Computed values

[LDA] TiGeO4 (space group F-43m): formation energy per atom = -2.54 eV atom⁻¹
[GGA-PBEsol] LiIn5Te8 (space group C2): formation energy per atom = -0.35 eV atom⁻¹
[GGA-PBE] Li3Cl2Br (space group P-6m2): formation energy per atom = -1.72 eV atom⁻¹
[GGA-PBE] WVS4 (space group P-6m2) (remark: doubtful: it includes the strain energy of another functional's geometry): formation energy per atom = -0.83 eV atom⁻¹
[MACE-MPA-0+D3(BJ) (machine-learned potential)] Cs3GaO3 (space group C2/m): formation energy per atom = -1.73 eV atom⁻¹
[MACE-MPA-0+D3(BJ) (machine-learned potential)] ZnSnPSb (space group I212121): formation energy per atom = -0.03 eV atom⁻¹
[GGA-PBEsol] Nb4CAs3 (space group Pmmm): formation energy per atom = -0.27 eV atom⁻¹
[PET-OMat-S (machine-learned potential)] MnPtPd2Ni4 (space group P4mm): formation energy per atom = -0.08 eV atom⁻¹
[SevenNet-l3i5+D3(BJ) (machine-learned potential)] yttrium monoaluminate (space group R32): formation energy per atom = -3.17 eV atom⁻¹; vs lab value: YAlO3 (perovskite, Pnma): formation enthalpy = -1813.4 kJ/mol (298 K)
[PET-OMat-S (machine-learned potential)] Mg2PtPb (space group P63/mmc): formation energy per atom = -0.36 eV atom⁻¹
[LDA] ordered AlSe0.75S0.25 (space group Cm): formation energy per atom = -0.78 eV atom⁻¹
[PET-OMAD-S (machine-learned potential)] In2Ga5As2Sb5 (space group Cm): formation energy per atom = -0.13 eV atom⁻¹